| Compound | Symmetry | System | Theory | Transverse strain ε⊥ orthogonal to [100] and the load under an applied tensile strain of 10.9% [%] | Transverse strain ε⊥ orthogonal to [100] and the load under an applied tensile strain of 11.2% [%] | Transverse strain ε⊥ orthogonal to [100] and the load under an applied tensile strain of 11.6% [%] |
|---|---|---|---|---|---|---|
| hafnia | P2₁/c, no. 14 | monoclinic baddeleyite phase, a < b < c, β = 100°, [010] tension, all other stress components relaxed | DFT (r2SCAN) | -2.5 | -2.4 | -2.2 |